r2SCAN+rVV10 run on amorphous SiO2 with a surface F coverage of 4.1 nm⁻², etch step (*O)3SiF + HCl(g) → (*O)2SiClF + *OH (HCl breaking the Si-O back bond), 1.45 nm² slab cell, reaction at the Si with starting bonds of 1.56 Å to F and 1.61, 1.62 and 1.64 Å to O, of which the 1.64 Å one is cleaved (remark: not checked against measurements; one patch of a glass that a learned potential made; one site of one small amorphous model; the surface is metastable, as it has a lower form) finished: binding energy of the reactant to the surface (negative if bound) = -0.28 eV, product energy minus the sum of the isolated reactant energies = -0.67 eV, ΔE_rxn (separated reactants → product, best site found) = -0.75 eV